Formula  Space group  Method  Result
AlInRh₄Fe₂  P4/mmm, No. 123  r2SCAN  site-projected magnetic moment of Rh 0.59 μB
Sc3Sn  I4/mmm  r2SCAN  site-projected magnetic moment of Sn -0.03 μB
RhNi₄Hf  F-43m, No. 216  r2SCAN  site-projected magnetic moment of Hf -0.13 μB; site-projected magnetic moment of Ni 0.47 μB; site-projected magnetic moment of Rh 0.45 μB
CeLa₂Cs₃S₆  C2/m, No. 12  r2SCAN+rVV10  site-projected magnetic moment of Ce 1.00 μB
CuV₂P₃O₁₂  C2, No. 5  r2SCAN+U  site-projected magnetic moment of Cu -0.47 μB
CrTlCsCl₆  P312, No. 149  r2SCAN+U+rVV10  site-projected magnetic moment of Tl -0.26 μB; site-projected magnetic moment of Cr 2.69 μB; site-projected magnetic moment of Cl -0.09 μB
AlGaSc₆  P4/mmm, No. 123  r2SCAN  site-projected magnetic moment of Ga -0.08 μB; site-projected magnetic moment of Al -0.06 μB
Co₂NiNaF₈  Cmmm, No. 65  r2SCAN+U  site-projected magnetic moment of Ni -1.73 μB; site-projected magnetic moment of Co 2.89 μB